The Ta-Ga pair (Ta_{Zr}–Ga_{Zr}) in monoclinic O2Zr (P21/c, no. 14) was studied in HSE06 (remark: the host may rearrange around Ga_Zr–Ta_Zr(+2); the host may rearrange around Ga_Zr(+1)), where its association energy (isolated defects minus complex) for Ga_{Zr}^{+} + Ta_{Zr}^{+} -> (Ga_{Zr}-Ta_{Zr})^{2+} equals 0.02 eV.
Within HSE06, the F-vacancy pair (F_{i}–Vac_{Si}) in 4H-CSi (remark: v_Si–F_i(+1) can rearrange into a lower defect; v_Si–F_i can rearrange into a lower defect; v_Si can rearrange into a lower defect) is found to have an association energy (isolated defects minus complex) for Vac_{Si}^{0} + F_{i}^{+} -> (Vac_{Si}-F_{i})^{+} of 3.63 eV.